First-principles data

monoclinic LuO8ScTa2 (space group P2, #3) / r2SCAN meta-GGA / isotropic aggregate VS 2.947 km s⁻¹ / Debye temperature from elastic constants 427.7 K
monoclinic BiLaRb2S4 (space group P2/m, #10) / DFT (PBEsol) / isotropic aggregate VS 2.219 km s⁻¹ / Debye temperature from elastic constants 239.5 K
cubic Na8SSe3 (space group Pm-3m, #221) / DFT (PBEsol) / isotropic aggregate VS 2.533 km s⁻¹ / Debye temperature from elastic constants 286.3 K
rhombohedral BiLu2O6Sb (space group R3, #146) / MACE-MPA-0 (machine-learned potential) / isotropic aggregate VS 2.043 km s⁻¹ / Debye temperature from elastic constants 263.2 K
monoclinic AsBaISe2Sr3 (space group Pm, #6) / B3LYP / isotropic aggregate VS 2.172 km s⁻¹ / Debye temperature from elastic constants 217.3 K
orthorhombic Br2ClCs3 (space group Cmcm, #63) / PET-OMAD-S (machine-learned potential) / isotropic aggregate VS 1.147 km s⁻¹ / Debye temperature from elastic constants 108.1 K
orthorhombic As2GaInO8 (space group Immm, #71) / DFT-LDA / isotropic aggregate VS 3.883 km s⁻¹ / Debye temperature from elastic constants 596.3 K / mixing energy relative to GaAsO4 and InAsO4 in the Cmmm structure 21.29 meV per atom
tetragonal AgCuN2Ti4Zr2 (space group I4/mmm, #139) / HSE06 hybrid DFT / isotropic aggregate VS 4.068 km s⁻¹ / Debye temperature from elastic constants 546.5 K
orthorhombic Fr2K6SeTe3 (space group Fmm2, #42) / DFT (PBEsol) / isotropic aggregate VS 1.033 km s⁻¹ / Debye temperature from elastic constants 96.54 K
orthorhombic SSe2Sr3 (space group Immm, #71) / DFT (PBEsol) / isotropic aggregate VS 2.661 km s⁻¹ / Debye temperature from elastic constants 287.1 K
tetragonal CdGe2MgP4 (space group I-4, #82) / PET-OMAD-S (machine-learned potential) / isotropic aggregate VS 2.863 km s⁻¹ / Debye temperature from elastic constants 339.9 K
triclinic Hf3Se8Ti (space group P1, #1) / DFT (PBEsol) / isotropic aggregate VS 2.012 km s⁻¹ / Debye temperature from elastic constants 238.3 K